BaSrZr2O6 (No. 160), +2.25% biaxial strain in the (0001) plane
functional: PBEsol
average volume per atom: 14.8 Å^3/atom

Li5GeP3 (No. 15)
functional: PET-OMat-S (machine-learned potential)
average volume per atom: 16.7 Å^3/atom

Pb3ZnS4 (No. 166), at 2 GPa
functional: PBE+D3(BJ)
average volume per atom: 22.7 Å^3/atom

In2AlAs2Sb (No. 44), -1.2% uniaxial strain along [001]
functional: PBE
average volume per atom: 29.7 Å^3/atom